First-principles data

Zr3SiGe2 (space group C2/c, No. 15) by DFT (LDA) (remark: doubtful: it includes the strain energy of another functional's geometry) -> energy of mixing from ZrSi and ZrGe in the Cmcm structure 7.351 meV/atom
Zr3Si2Ge (space group C2/c) by mBEEF (remark: doubtful: it includes the strain energy of another functional's geometry) -> energy of mixing from ZrSi and ZrGe in the Cmcm structure 9.941 meV/atom